| Compound | Space group | Theory | Remark | Result |
|---|---|---|---|---|
| monoclinic Cd₂HgSTe₂ | C2, #5 | DFT (PBEsol) | - | lowest zone-center optical phonon frequency (negative if imaginary) 29.33 cm-1 |
| trigonal Ni₂PdPtSi₂ | P3m1, #156 | AM05 | doubtful: it relaxed to a cell whose proportions differ from the given one's by over 8% | ΔEf -0.55 eV/atom |